| Compound | Symmetry | Case | Theory | Result | lab value |
|---|---|---|---|---|---|
| cassiterite (tin dioxide) | - | Cl substituting for O (ClO) | r2SCAN with HSE06 band edges | (0/+) donor level below the conduction band 0.02 eV | SnO2 (rutile, P42/mnm): defect level below the conduction band 0.12 eV (for Cl, donor) |
| hexagonal AuMg3(10-10) slab | P63/mmc | Mg2Au termination above Mg2Au and, on the other side, 2 Mg termination above Mg2Au | r2SCAN | γ_avg 1.05 J/m^2; mean tensile surface stress τ (in-plane average) 0.8 N/m | - |
| ZrOsGe | P-62m | (10-10) surface, ending in Zr over Ge | r2SCAN | γ_surf 2.56 J/m^2 | - |
| Y0.5Gd1.5Ti2O7 | Fd-3m | disordered solid solution | r2SCAN | ΔE_mix 0.1 meV per atom; interaction parameter Ω 0.002 eV per shared site; net spin magnetization 0.00 μB/atom; mass per unit volume 6.18 g/cm^3; departure of the cell volume from Vegard's law (positive if larger) 0.0 % | - |